| formula | case | method | remark | site-averaged In 1s binding energy shift ΔEB neglecting final-state effects for the 17 atoms with a first coordination shell of 5 O, relative to the overall In average [eV] | site-averaged In 1s binding energy shift ΔEB neglecting final-state effects for the 13 atoms with a first coordination shell of 6 O, relative to the overall In average [eV] |
|---|---|---|---|---|---|
| amorphous mixed oxide of indium, gallium and zinc in the atomic proportions 5:1:6 | 30 In atoms, defect-free, melt-quenched sample 6 | r2SCAN meta-GGA | not checked against measurements; a learned potential made the glass | 0.12 | -0.16 |